DFT results

At the RPBE//rev-vdW-DF2 level, the reaction Rh(EtCp)* → Rh* + (EtCp)* on Rh(111) (remark: DFT didn't follow the whole path) shows a barrier height from the adsorbed reactant to the transition state of 1.59 eV.
At the r2SCAN+rVV10 on rescaled r2SCAN geometries level, C at a vacancy trap on the Al sublattice of Al2Pt in Fm-3m, cubic (C next to 4 Al and 1 Pt, host Pt displaced off the lattice sites, including the vacancy's formation, C taken from diamond, removed Al referred to the pure element) (remark: not checked against measurements) shows a dissolution energy neglecting zero-point vibrations of 4.09 eV.
At the optB88-vdW//r2SCAN+rVV10 level, the reaction [C4H9S]* + HfCpCl3 → Cl* + [C4H9S]Hf(C5H5)Cl2 (HfCpCl3 = trichloro(cyclopentadienyl)hafnium) at a full inhibitor layer of butanethiol (bound by BuSH → C4H9S* + ½ H2; 6.1 per nm²) on clean copper (111) surface (1.48 nm² supercell) (remark: not checked against measurements; a surface atom is drawn up, over an unknown barrier; an inhibitor lifts off the surface, over an unknown barrier; from a constrained structure, not a true saddle) shows a ΔETS (vs. separated reactants) of 2.20 eV and a ΔE‡ (from the adsorbed state) of 2.73 eV.
At the r2SCAN level, Sc-substituted wurtzite AlN (16.7% of all cation sites) with neighboring c-plane cation layers filled one by one (fully relaxed Al40Sc8N48 supercell, single-domain) shows a piezoelectric coefficient d33 of 6.8 pm/V, a piezoelectric coefficient d31 of -2.7 pm/V, a piezoelectric coefficient d15 of -3.6 pm/V and a d33,f (clamped film, along c) of 4.71 pm/V.
According to r2SCAN, N_O in alpha-Al2O3 in R-3c, rhombohedral (q = -1) (remark: such values missed their lab check, which had only other elements) has an Al 2p core-electron binding energy shift ΔCEBE referenced to defect-free bulk (initial-state model, mean of 2 atoms at a distance of 1.8 Å from the defect centre) of -1.08 eV and an Al 2p core-electron binding energy shift ΔCEBE referenced to defect-free bulk (initial-state model, mean of 2 atoms at a distance of 1.9 Å from the defect centre) of -1.02 eV.
At the r2SCAN level, N on O's site in amorphous In-Ga-Zn oxide (In:Ga:Zn = 5:1:6) (charge 0, with N bonded to Zn at 2.02 Å, In at 2.06 Å, In at 2.14 Å) (remark: a learned potential made the glass) shows a net Bader charge of that nitrogen atom of -1.15 e.
According to PBEsol, C15 Ir2La (DFT-r2SCAN optimised crystal structure) has a ballistic-limit conductance per cross-sectional area, current crossing the (001) plane of 0.257 ×10¹⁵ S/m², a ballistic-limit conductance per cross-sectional area, current crossing the (110) plane of 0.238 ×10¹⁵ S/m² and a ballistic-limit conductance per cross-sectional area, current crossing the (111) plane of 0.238 ×10¹⁵ S/m².
At the HSE06 level, interstitial N2 in amorphous In-Zn-O (In:Zn = 2:1) (adjacent to a void, where the charge 0 state is an N2 molecule with one N bound to Zn (2.43 Å) and one bound to no metal, Fermi energy at the conduction band edge, relative to gaseous N2) (remark: a learned potential made the glass; not checked against measurements; without dispersion; one site in one model) shows a formation energy at charge 0 of 2.00 eV.
At the optB88-vdW//r2SCAN+rVV10 level, the reaction O-H* + HfCl4 → O-HfCl3* + HCl at a full inhibitor layer of bis(dimethylamino)dimethylsilane (bound by SiMe2(NMe2)2 + H* → SiC4H12N* + C2H7N; 1.7 per nm²), less one molecule per cell, on amorphous HfO2 with 6.7 OH per 100 Å² of surface (1.19 nm² supercell) (remark: not checked against measurements; one patch of a glass that a learned potential made) shows a ΔE_rxn (separated reactants → separated products) of -1.23 eV.
According to LDA, an anatase TiO2 supercell of 8 formula units with 1 Y and 1 V substituting for Ti (lowest arrangement found, stress-free, space group Cmm2, the ideal anatase cell's axes a ≤ b, single domain at 0 K and fixed strain) (remark: the same calculation in r2SCAN+rVV10 missed its lab check; functionals give different space groups; the cell is polar, so this may be a frozen ferroelectric's response) has a relative permittivity εr in the a direction from the D–E chord between ±1 MV/cm of 75.1, a ΔPa at E = 1 MV/cm of 6.56 μC/cm2 and a volumetric energy density on charging to 1 MV cm⁻¹ along a of 2.88 J/cm³.
At the HSE06 level, InLaRh in P-62m, hexagonal (DFT-r2SCAN optimised crystal structure) shows a resistivity–mean free path product for transport along a, constant-λ approximation of 23.6 ×10⁻¹⁶ Ω m², a resistivity–mean free path product for transport along c, constant-λ approximation of 12.1 ×10⁻¹⁶ Ω m² and a ρλ product (constant mean free path, from the direction-averaged conductivity) of 17.9 ×10⁻¹⁶ Ω m².
At the RPBE ΔSCF on r2SCAN+rVV10 geometries level, a surface Ir atom (bonded to 9 Ir, and to Si of the adsorbate; level with the adsorbate-free surface's top heavy atom) beside intact adsorbed SiCl4 on adsorbate-free Ir(111) (θ = 0.98 nm⁻²) (remark: its lab check passed, but had no case like this; at best metastable, as a reacted form is lower) shows a BE(Ir 4f7/2) relative to the Fermi edge with single-line experimental calibration of 60.52 eV and an EB(Ir 4f7/2) − EB(substrate Ir 4f7/2) of -0.29 eV.
According to r2SCAN+rVV10//rev-vdW-DF2, the elementary step Al(CH3)3Cl* + CoCl* → Al(CH3)2Cl* + Co(CH3)Cl* on Al/Co-terminated CoAl(110) (remark: this method puts whole depositions too far uphill; the energy of spin polarization is rev-vdW-DF2's; the program warned about an electronic state; the slab's lower magnetic state isn't used) has a ΔE_rxn (species adsorbed separately) of -0.78 eV.
According to HSE06 on r2SCAN geometries, an O atom (bonded to 4 In at 2.19 to 2.25 Å) in a-InGaZnO (In:Ga:Zn = 10:1:1) (quenched sample no. 4, free of defects) (remark: such values missed their lab check; a learned potential made the glass) has a ¹⁷O QCC (C_Q) of -2.09 MHz.
At the HSE06 on r2SCAN+rVV10 geometries level, (Sc_Al, V_N) defect pair at the 180° domain wall parallel to (10-10) in hexagonal wurtzite AlN (IDB* zigzag wall, q = +1, defect sites (0.333, 0.667, 0) and (0.667, 0.333, 0) in the paraelectric reference cell, 93 Å² of wall per defect, wall kept planar as it moves) (remark: not checked against measurements) shows an energy barrier for moving the defect-free domain wall over the same wall area of 3.071 eV.
According to r2SCAN, Ge substituting for Ga at an intrinsic stacking fault (ISF) on (111) in GaN in F-43m, cubic (q = +1) has a Bader charge of Ge at the site nearest the fault plane of 2.07 e, a dNN(Ge), site closest to fault plane of 1.882 Å, a Bader charge of Ge far from the fault of 2.05 e and a nearest-neighbor distance of Ge far from the fault of 1.883 Å.